DFT results

Task: estimate the SevenNet-l3i5 (machine-learned potential) result for Au5 Sc1 Y4 in P4/mmm, no. 123.
Answer: ΔH_f -0.86 eV per atom

Task: estimate the DFT-r2SCAN result for the point defect Zr_W (site 1 of 2) in Co1 Ru5 W2 in Amm2, no. 38 (substituted fraction x = 1/8).
Answer: ΔE_sub -0.05 eV

Q: What does PET-OMAD-S+D3(BJ) (machine-learned potential) give for the point defect V_Te⁰ (site 3 of 6) in Cd2 Hg1 Mg3 Te6 in Cm, no. 8 (36-atom cell, μ_i = μ_i(pure element))?
A: The energy of formation is 1.90 eV.

Q: What does DFT-PBEsol give for the point defect Cu_Ag in Ag2 Ga1 Sn1 Sr1 in I4mm, no. 107 (substituted fraction x = 1/10)?
A: The ΔE_sub is 0.18 eV.

Task: estimate the r2SCAN+D3(BJ) result for Cl6 Li2 Te1 in P3̄1m, no. 162.
Answer: ΔH_f -1.38 eV per atom

Q: What does DFT-PBEsol give for the point defect W_Ta (site 2 of 2) in Nb1 Ru6 Ta2 Ti3 in P4mm, no. 99 (substituted fraction x = 1/4)?
A: The mean density of states in a window of roughly ±0.4 eV centred on E_F is 0.802 states/eV per atom.

Q: What does DFT-r2SCAN give for Al2 Hf1 Mg1 O6 in R3, no. 146?
A: The ΔH_f is -3.41 eV per atom.

Q: What does DFT-HSE06 give for the point defect Al_Zn in Ca3 Pt7 Zn2 in C2/m, no. 12 (substituted fraction x = 1/6)?
A: The mean density of states in a window of roughly ±0.4 eV centred on E_F is 0.373 states/eV per atom.

Q: What does DFT-HSE06 give for the point defect Ge_P in alpha-BaHfP₂O₈ (substituted fraction x = 1/6)?
A: The ΔE_sub is 5.41 eV.

Q: What does PET-OMAD-S (machine-learned potential) give for B4 Pd5 Pt1 in C2, no. 5?
A: The atomic volume is 11.7 Å³ per atom.

Q: What does DFT (LDA) give for a (110) film of CaPdBi (about 7 Å thick, with Y for the outermost Ca) (remark: doubtful)?
A: The mean density of states in a window of roughly ±0.2 eV centred on E_F is 0.756 states/eV per atom.

Q: What does DFT-PBEsol give for a (001) slab of Ag1 Ba1 Mg1 (~9 Å thick, indexed on the ordered crystal's axes, outermost Ba replaced by Sr)?
A: The work function Φ is 2.59 eV.

Task: estimate the v2-sregTM result for Pu1 Si2 in P6/mmm, no. 191 (remark: not the ground state).
Answer: mean density of states in a window of roughly ±0.4 eV centred on E_F 1.527 states/eV per atom, spin polarisation of the electronic states near the Fermi level 60.03 % and highest spin magnetic moment among all atomic sites 5.006 Bohr magnetons

Task: estimate the TM result for 2H-NbSe₂ in P6₃/mmc, no. 194.
Answer: mean density of states in a window of roughly ±0.4 eV centred on E_F 0.723 states/eV per atom

Task: estimate the DFT-PBEsol result for a (101̄0) slab of Cl3 Co1 K1 (~12 Å thick, indexed on the ordered crystal's axes, outermost K replaced by Rb).
Answer: mean density of states in a window of roughly ±0.2 eV centred on E_F 0.854 states/eV per atom, spin polarisation of the electronic states near the Fermi level -94.41 % and highest spin magnetic moment among all atomic sites 2.450 Bohr magnetons

Q: What does MACE-MPA-0 (machine-learned potential) give for ordered Al₁.₂₅Ga₀.₇₅GeO₅ in P1, no. 1?
A: The v_t (polycrystal) is 4.038 km s⁻¹ and the Debye temperature derived from elastic moduli is 581.8 K.